Formula; Space group; System; Functional; Remark; Result; experimental value
Zn3O2(CO3); Pbam; -; r2SCAN+rVV10; -; heat of formation -1.58 eV/atom; -
O5Pt3Rh; P4_2/m; -; r2SCAN meta-GGA; the magnetic order is undecided; net spin moment 0.27 Bohr magnetons per atom; -
In2SrTe6W; P1; -; r2SCAN meta-GGA; -; V/N 35.6 A^3/atom; -
AlH4Li; P2_1/c; -; r2SCAN meta-GGA; -; heat of formation -0.23 eV/atom; AlH4Li (monoclinic, P21/c): formation enthalpy = -117 kJ/mol (298.15 K)
Fe2P-type BaCl2(11-20) surface; -; -; r2SCAN+rVV10; -; surface energy 0.44 J/m2; -
Li8Mn3O15Sn4; C2/m; -; r2SCAN+U; -; heat of formation -2.09 eV/atom; -
Al2O3; Amm2; -; r2SCAN meta-GGA; -; high-frequency dielectric constant ε∞ (r2SCAN) 2.49; Al2O3 (R-3c): electronic permittivity = 3.1 (single crystal, 300 K)
AgS2Sb; R-3m; -; r2SCAN meta-GGA; -; "crystallographic density Dx 5.73 g/cc; energy relative to competing phases 70 meV/atom"; AgS2Sb (miargyrite, C2/c): density = 5.2 g/cm³
LaNaO6Tc2(0 1 1) surface; Pmc2_1; -; r2SCAN meta-GGA; may be polar; surface energy 1.33 J/m2; -
NbO8Ta2; C2; -; r2SCAN meta-GGA; -; "crystallographic density Dx 6.61 g/cc; energy relative to competing phases 47 meV/atom; atomisation energy per atom 6.94 eV/atom"; -
B2BeCo2Sc; P6/mmm; -; r2SCAN meta-GGA; -; compression modulus 186 GPa; -
O5Zn3Zr; Pc; -; r2SCAN meta-GGA; -; heat of formation -2.31 eV/atom; -
AlMo3O6; R-3; -; r2SCAN meta-GGA; -; V/N 10.1 A^3/atom; -
CO3Sr; P-62c; -; r2SCAN meta-GGA; -; "shear elastic modulus 14 GPa; E 38 GPa"; CO3Sr (strontianite (aragonite type), Pnma): shear modulus = 32 GPa (single crystal, 298 K, from single-crystal stiffnesses, Brillouin spectroscopy)
InNO4Sr; P4bm; -; r2SCAN meta-GGA; -; net spin moment 0.00 Bohr magnetons per atom; -
FeNb2(1 0 1) surface; I4/mmm; -; DFT (PBEsol); -; surface energy 2.69 J/m2; -
FeLa2S4; I-42d; -; r2SCAN+rVV10; -; heat of formation -1.80 eV/atom; -
C3Ta5; P6_3/mmc; -; r2SCAN meta-GGA; -; V/N 13.3 A^3/atom; -
In4Mg3Te9(2 0 -1) surface; C2; -; r2SCAN+rVV10; may be polar; surface energy 0.54 J/m2; -
Lu6CdSnO12; R3; -; G0W0 with the Wannier-Mott model (from r2SCAN); with the binding by the Wannier-Mott model; calculated optical bandgap at the G0W0/BSE level 5.04 eV; -
NaORb; P4/nmm; -; r2SCAN meta-GGA; -; heat of formation -1.21 eV/atom; -
Ac2MnNiO6; R-3; -; r2SCAN+U; -; "crystallographic density Dx 9.07 g/cc; energy relative to competing phases -48 meV/atom"; -
Bi2CoTe5; C2; treated as non-magnetic; r2SCAN+rVV10; -; heat of formation -0.19 eV/atom; -
KPdSb2; R3m; -; r2SCAN+DMFT at 600 K with a fixed double counting, paramagnetic; -; "paramagnetic DMFT band gap 0.0 eV; mass renormalisation factor within DMFT 1.00; γ_DMFT per f.u. 2.4 mJ/(mol K²); largest unscreened (instantaneous) local moment along one axis within DMFT 0.77 μ_B; largest long-time local moment (z component, paramagnetic DMFT) 0.00 μ_B"; -